Computed values

According to rev-vdW-DF2, the band of the Si-H stretch of SiH bonded to three Si (3 modes per cell) at the reacting site before the step Si-H* + Si(nPr)Cl3 → Si-Si(nPr)Cl2* + HCl on H-terminated Si(100)-(2×1) (one H per dimer atom) (1.2 nm² per periodic cell) has an intensity-weighted ⟨ν̃_harm⟩ of 2083 1/cm.